compound & system & theory & remark & f-projected spin magnetization within the atom's PAW sphere [electrons] \\
\hline
monoclinic HfO$_2$ & defect pair of zirconium at the hafnium position and carbon at the oxygen position (ZrHf–CO), charge +1, spin 1/2, on the O site with 3 Hf at a mean 2.08 Å, about C1 symmetry, nucleus: Zr with 6 O at 2.08 to 2.22 Å and 1 C at 2.14 Å, part of the defect, 2.14 Å from the atom with the most spin & hybrid DFT (HSE06) & - & 0.001 \\
monoclinic ZrO$_2$ & defect pair of germanium at the zirconium position and carbon at the oxygen position (GeZr–CO), charge -1, spin 1/2, on the O site with 4 Zr at a mean 2.21 Å, about C1 symmetry, nucleus: Zr with 6 O at 2.05 to 2.30 Å and 1 C at 2.37 Å, 2.37 Å from the atom with the most spin & hybrid DFT (HSE06) & this charge is never the stable one & 0.001 \\